Computed values

Ti4IrNi3 (space group R-3m), -0.8% biaxial strain in the (0001) plane / SOGGA / density of states within about 0.2 eV of the Fermi level 1.183 states/eV per atom / energy relative to the unstrained cell 1.642 meV/atom / mean in-plane stress, positive in tension -2.301 GPa
rhombohedral FeV3Ti2 (space group R-3m, no. 166) / r²SCAN / density of states within about 0.2 eV of the Fermi level 0.870 states/eV per atom / shear modulus (Hill average) 64.31 GPa / Young's modulus (Hill average) 172.6 GPa / elastic constant C11 253.5 GPa / elastic constant C12 124.6 GPa / elastic constant C13 153.7 GPa
Hf2In2C (space group R-3m), -1.5% biaxial strain in the (0001) plane / HSE06 / density of states within about 0.2 eV of the Fermi level 0.298 states/eV per atom / energy relative to the unstrained cell 7.429 meV/atom / mean in-plane stress, positive in tension -4.165 GPa
1T-TaS2 / PBEsol / density of states within about 0.2 eV of the Fermi level 0.521 states/eV per atom / mean Fermi velocity 5.152 10⁵ m/s
Hf3Sb4 (space group I4/mmm) / LAK / density of states within about 0.2 eV of the Fermi level 0.466 states/eV per atom
Sr2WAgO6 (space group C2/m), +3.6% uniaxial strain along [001] / optB88-vdW / density of states within about 0.2 eV of the Fermi level 0.324 states/eV per atom
orthorhombic Mo4WNb2 (space group Fmm2, no. 42), under uniaxial strain of +3.6% in the [010] direction, other dimensions fixed / r²SCAN / density of states within about 0.2 eV of the Fermi level 0.546 states/eV per atom / energy relative to the unstrained cell 21.79 meV/atom / uniaxial stress, positive in tension 11.69 GPa
tetragonal Ni2MoTaTi2 (space group P4mm, no. 99) / PBEsol / density of states within about 0.2 eV of the Fermi level 0.959 states/eV per atom / shear modulus (Hill average) 34.73 GPa / Young's modulus (Hill average) 98.01 GPa / elastic constant C11 237.2 GPa / elastic constant C12 163.2 GPa / elastic constant C13 136.1 GPa
1T-Nb2CS2 (space group P-3m1), +0.75% shear strain between [1-100] and [0001] / rev-vdW-DF2 / density of states within about 0.2 eV of the Fermi level 0.288 states/eV per atom / energy relative to the unstrained cell 0.058 meV/atom / shear stress 0.149 GPa
rhombohedral AlCo2Fe2 (space group R-3m, no. 166) / PBEsol / density of states within about 0.2 eV of the Fermi level 0.569 states/eV per atom / spin polarisation near the Fermi level -23.47 % / largest spin moment on one atom 2.396 μB / magnetocrystalline anisotropy (positive for an easy axis) 0.088 meV/atom / magnetocrystalline anisotropy per volume (positive for an easy axis) 1.267 MJ/m³ / orbital moment of the most magnetic element 0.051 μB
tetragonal Cd2Hg2S3Te (space group P4mm, no. 99) / LDA / density of states within about 0.2 eV of the Fermi level 0.187 states/eV per atom
trigonal Cd2Cr4CAs (space group P-3m1, no. 164) / AM05 (remark: not the ground state; doubtful) / density of states within about 0.2 eV of the Fermi level 0.987 states/eV per atom
orthorhombic SnCa2Ba (space group Cmcm, no. 63), ε_biax = -0.8% in the (001) plane / PBEsol / density of states within about 0.2 eV of the Fermi level 0.641 states/eV per atom / energy relative to the unstrained cell 0.656 meV/atom / mean in-plane stress, positive in tension -0.291 GPa
orthorhombic BiCu (space group Pmma, no. 51) / r²SCAN+rVV10 / density of states within about 0.2 eV of the Fermi level 0.306 states/eV per atom
orthorhombic Pd2Ru3Ta3 (space group Pmmm, no. 47), -2.25% biaxial strain in (100), no Poisson relaxation / WC / density of states within about 0.2 eV of the Fermi level 0.710 states/eV per atom
LaCe2In2 (space group Imm2), +1.6% uniaxial strain along [100] / PBEsol / density of states within about 0.2 eV of the Fermi level 2.503 states/eV per atom / spin polarisation near the Fermi level 61.97 % / largest spin moment on one atom 0.689 μB / energy relative to the unstrained cell 0.601 meV/atom / uniaxial stress, positive in tension 0.339 GPa